Calculated properties

formula & theory & remark & result \\
\hline
Ni2Si(210)–Cu(001) interface & r2SCAN+rVV10 & - & work of interfacial separation per unit area 3.38 J m⁻²; adhesion energy Wad (capped at twice the metal's surface energy) 3.38 J m⁻²; equilibrium wetting angle θeq 48 °; vertical distance across the interface 1.60 Å \\
IrO2(110) contact to monolayer MoTe2 & r2SCAN+rVV10 with HSE06 band edges & this method failed a lab check: a barrier's change between two contacts, against spectra & electron injection barrier 1.35 eV; hole injection barrier 0.026 eV \\
In0.875Ga0.125As0.1875P0.8125/InP interface on a (001) InP substrate & HSE06 + SOC & - & conduction band offset of InP with respect to In0.875Ga0.125As0.1875P0.8125 0.081 eV; valence band offset of In0.875Ga0.125As0.1875P0.8125 with respect to InP 0.118 eV; theoretical bandgap of In0.875Ga0.125As0.1875P0.8125 1.185 eV; theoretical bandgap of InP 1.384 eV \\
Pmc21 AlInN2(100) [wurtzite (11-20)] on Cmce P(010) & r2SCAN+rVV10 & - & interface separation energy 0.73 J m⁻²; shortest nearest-neighbor distance across the interface 1.65 Å; interface dipole potential -0.40 eV \\
diamond(110) contacted by HfC & DFT (r2SCAN) & - & γ_int 5.63 J m⁻² \\
Nb2O5(100)/InGaN2(010) [wurtzite (10-10)] interface & r2SCAN+rVV10 with HSE06 band edges & - & valence band offset of Nb2O5 with respect to InGaN2 -1.80 eV; conduction band offset of Nb2O5 with respect to InGaN2 0.72 eV \\
Pnma Nb2C(100) on P3221 SiO2(10-10) & r2SCAN+rVV10 & - & shortest nearest-neighbor distance across the interface 1.81 Å \\
HfW2(100) grown on Ba4Sb2O(001) & r2SCAN+rVV10 & this method failed a lab check: work of separation & interface separation energy 2.05 J m⁻² \\
WS2(0001) covered by Sb2Te(0001) & r2SCAN+rVV10 with HSE06 band edges & this method failed a lab check: a barrier's change between two metals on one substrate & electron injection barrier 0.28 eV; hole injection barrier 1.22 eV \\
AgInTe2(110) covered by TiSi2(010) [Cmcm] & r2SCAN+rVV10 with HSE06 band edges & this method failed a lab check: a barrier's change between two metals on one substrate & electron injection barrier 0.14 eV; hole injection barrier 0.66 eV \\
Bi2Ru2O7(100) grown on CrB(010) & r2SCAN+rVV10 & - & interface separation energy 2.59 J m⁻²; shortest nearest-neighbor distance across the interface 1.63 Å; V_CPD 0.22 eV \\
α-W(110) grown on RbTmO2(0001) & r2SCAN+rVV10 & this method failed a lab check: work of separation & interface separation energy 0.49 J m⁻² \\